DFT results

## orthorhombic disilicon dinitride oxide (Si₂N₂O) (Cmc2₁), -0.8% biaxial strain in the (100) plane
DD-r2SCANH results
theoretical smallest direct gap: 8.239 eV

## hexagonal SnMgSe₂ (P6₃mc)
r2SCAN+rVV10 results
theoretical smallest direct gap: 1.803 eV

## ZnCd4S2Se3 (Imm2)
DD-RSH-CAM results
theoretical smallest direct gap: 2.184 eV

## Al4Sn2TeS (I-4)
WC results
theoretical smallest direct gap: 0.763 eV